First-principles data

formula & case & theory & remark & result \\
\hline
interstitial H near the a-HfO2/a-Al2O3 interface & host a-Al2O3, depth from interface 1: 1.1 Å, bonded neighbors: 1 O at q = +1, 1 Al and 1 Hf at q = -1 & HSE06 & one site in one model; its depth differs with its charge; this method missed its lab check & E_t − E_v (+1/-1), a-HfO2 3.78 eV; trap depth below the conduction band of amorphous HfO2, +1/-1 transition 1.77 eV; E_t − E_v (+1/-1), a-Al2O3 3.89 eV; trap depth below the conduction band of amorphous Al2O3, +1/-1 transition 1.55 eV \\
tantalum on the hafnium site near the interface of a-HfO2 on a-SiO2 & within a-HfO2, 0.1 Å beyond interface 2, first shell of 7 O & r²SCAN & one site in one model; a metastable level in HSE06; includes a wider rearrangement of the stack; the same calculation in HSE06 missed its lab check & E_t − E_v (0/-1), a-HfO2 3.20 eV \\